Calculated properties

crystal  symmetry  system  lab value  theory  remark  result
ScIn2N3 (100)  Cmc21  t_film = 10.7 Å  -  r²SCAN  -  ionization energy 5.60 eV
Hf3C2N  Immm  (001) surface, 19.4 Å film  -  PBE  -  work function 3.69 eV
PdCd3  Pm-3m  (111) surface, 4.8 Å film  -  vdW-DF-cx  doubtful  work function 4.14 eV
Ba2LaNbO6  C2/m  (010) surface, 6.1 Å film  -  PBEsol  -  electron affinity 1.60 eV
niobium (001)  -  t_film = 9.8 Å  Nb (Im-3m): mean surface energy 2.1 J/m² (high temperature, printed temperature unit doubtful)  WC  doubtful: it includes the strain energy of another functional's geometry  surface energy 2.59 J/m2
TiSiC2  P63mc  -  -  SevenNet-0 (machine-learned potential)  -  bulk modulus 192 GPa
lithium gallate (110)  P4/mmm  t_film = 4.2 Å  -  HSE06@PBE  -  ionization energy 7.17 eV
hcp scandium  -  Ti_Sc, 1/36 substitution  -  revPBE  -  density of states within about 0.4 eV of the Fermi level 1.677 states/eV per atom
monoclinic Cu2GeS3  Cc  (010) surface, 5.6 Å film  -  r²SCAN  -  surface energy 0.46 J/m2
In2GaAlAs4 (010)  Cm  t_film = 10.5 Å  -  MS2  -  ionization energy 5.20 eV
InGaAsSb  P3m1  neutral Sb_Ga, cell size N_atoms = 36  -  PBE  doubtful  net spin moment of the cell 0.371 μB; largest spin moment on one atom 0.067 μB
Ba2HfZrO6  P4/mmm  K_Ba, dopant: K, 12.5%  -  PBEsol  doubtful  net spin moment of the cell 0.450 μB; largest spin moment on one atom 0.025 μB